Simulation summary

crystal & symmetry & case & method & result \\
\hline
In3 Sc3 Se8 Sn1 & R-3m & at 4 GPa & DFT-PBEsol & average volume per atom 23 Å³/atom \\
Al1 Ge1 Mo1 & I4mm & - & PBEsol+SOC & ΔE_f -0.2 eV/atom \\
Al3 B1 In2 N6 & R3 & - & DFT (r2SCAN) & average volume per atom 12 Å³/atom \\
L12 TiPt3 & Pm-3m & +1% uniaxial strain along [001], other dimensions held & DFT (r2SCAN) & average nearest-neighbor distance ⟨d_NN⟩ 2.772 Å; shortest bond length from Ti to its first coordination sphere 2.772 Å; longest Ti–neighbour distance in the first coordination sphere 2.786 Å \\